DFT results

Within LAK on r2SCAN geometries, an In atom (bonded to 6 O; 2.53 Å from the defect) at interstitial H (charge -1; as a hydroxyl; nearest metals Zn at 2.5 Å, In at 2.5 Å, In at 2.5 Å, In at 2.7 Å and Zn at 2.9 Å) in amorphous indium gallium zinc oxide with an atomic ratio of In:Ga:Zn = 4:2:3 (remark: such values missed their lab check, which had only other elements; a learned potential made the glass; it may ionize in a larger cell; metals trap two of the electrons, and in HSE06 such forms are almost never as stable as charge +1) is found to have a ¹¹⁵In quadrupolar coupling constant C_Q of -91 MHz.
H_i-F_O in anatase titanium dioxide (charge +2, C1 but nearly Cs symmetry, local vibrational mode: the 2nd highest of 2, a bend or wag of H across its bond to O) was studied in r2SCAN meta-GGA (remark: the defect's name may not fit its relaxed structure), where its Δω_harm (¹⁶O → ¹⁸O at an O site 0.98 Å from the defect H) equals -2.6 cm-1.
Within rev-vdW-DF2//r2SCAN+rVV10, the removal of one surface atom as GeBr3(g) on initially bare Si0.5Ge0.5(100), with buckled dimers (p(2×2)), after adsorbing 13.1 Br per nm² (1.23 nm² slab cell) (remark: not checked against measurements; a rebuilt layer, which a real surface needn't reach; an upper bound; one random arrangement of the alloy) is found to have a removal energy at the easiest site found, with any ligands taken from the surface of 1.93 eV.
the ligand dissociation step Al(C2H5)2(acac)(ad) → Al(C2H5)2(ad) + acac(ad) on the Al/Ir-terminated (110) face of IrAl (acac: acetylacetonate) was studied in harmonic transition-state theory on r2SCAN+rVV10//rev-vdW-DF2 (remark: the same calculation in rev-vdW-DF2 missed its lab check on barriers; a bond is so stretched that an adsorbate may be little more than its pieces; the barrier may be far too high, as the path may not begin at the reactant's lowest pose), where its log10 of the forward rate constant in s⁻¹ at 200 °C equals 3.9, its log10 of the forward rate constant in s⁻¹ at 300 °C equals 5.8 and its log10 of the forward rate constant in s⁻¹ at 400 °C equals 7.2.
Within r2SCAN meta-GGA, vacant O site in amorphous In–Ga–Zn oxide (In:Ga:Zn = 3:1:1) (averaged over the O sites of 2 In + 1 Zn type) (remark: a learned potential made the glass; not checked against measurements) is found to have an energy offset from the mean O site, q = +2 of -0.10 eV.
Within r2SCAN meta-GGA, a free-standing 0.94 nm diameter [111] nanowire of W in Im-3m (12 atoms per repeat) is found to have a N(E_F) of 0.979 states/(eV atom).
A Zn atom (neighbours O at 1.91, 1.97 and 2.00 Å; H at 1.64 Å; nearest metal Zn at 2.72 Å; 1.64 Å from the defect) at an O vacancy holding one H (charge 0; as H on metal; the missing O was bonded to 1 In and 3 Zn; nearest metals Zn at 2.0 Å, Zn at 2.2 Å, Zn at 2.3 Å, In at 2.4 Å and Zn at 2.7 Å) in indium zinc oxide (amorphous, 1 In per 2 Zn) was studied in r2SCAN meta-GGA (remark: not checked against measurements; a learned potential made the glass; it may ionize in a larger cell; the isotropic part lacks core polarization; this form is never the stable one in HSE06), where its ⁶⁷Zn isotropic hf coupling equals 12.6 MHz, its principal ⁶⁷Zn HFCC (smallest in magnitude) equals 11.3 MHz, its ⁶⁷Zn hyperfine principal value (intermediate in magnitude) equals 11.7 MHz and its principal ⁶⁷Zn HFCC (largest in magnitude) equals 14.9 MHz.
SrSi2 in P4332 (r2SCAN structure) was studied in r2SCAN + Boltzmann transport with a constant mean free path (remark: this method missed its lab check; its Fermi surface is small, so slight doping could change this greatly; it has a gap, or nearly one, in some functional, so may be no metal), where its ordinary R_H (295 K, B → 0) equals 237 ×10⁻¹⁰ m³/C.
the gas-phase dissociative ionization e⁻ + AlMe2Ph → AlMe2 + Ph⁺ + 2 e⁻ was studied in ωB97M-V//ωB97X-D3(BJ) (remark: not checked against measurements), where its 0 K thermochemical threshold energy equals 12.21 eV.
Within HSE06 on r2SCAN geometries, an O atom (bonded to 2 In and 1 Zn; 3.91 Å from the defect) at an O vacancy (charge 0; the missing O was bonded to 1 In, 1 Ga and 1 Zn; nearest metals Zn at 1.7 Å, In at 1.8 Å, Ga at 2.4 Å, Zn at 2.9 Å and In at 3.2 Å) in amorphous indium gallium zinc oxide with an atomic ratio of In:Ga:Zn = 2:1:2 (remark: such values missed their lab check; a learned potential made the glass) is found to have a ¹⁷O quadrupolar coupling constant C_Q of 2.34 MHz.
acidic Si–Ge hydrolysis (cluster: Si(GeH3)(OH)2-GeH3, model for: SiGe, etchant: aq. H3O⁺) (3 extra explicit H2O, [etchant] = 1 M, direct route, no adduct) was studied in LC-ωPBE-D3(BJ)/SMD//B3LYP-D4 (remark: this method missed its lab check; in ωB97M-V/SMD it lies below a neighboring minimum, so is no barrier from that side; probably too high, as the hydronium must stay beside the bond), where its Gibbs free energy of TS2 (2 H transfers) relative to the separated reactants at 25 °C equals 115.9 kJ/mol.
Fe_i-B_Si in diamond cubic silicon in Fd-3m, No. 227 (charge 0, spin 3/2, about C3v symmetry, nucleus: Fe with 1 B at 2.26 Å and 9 Si at 2.40 to 2.81 Å, part of the defect and with the most spin) was studied in DD-PBE0 on HSE06 geometries, where its atomic spin population (Voronoi partitioning) equals 2.470 electrons.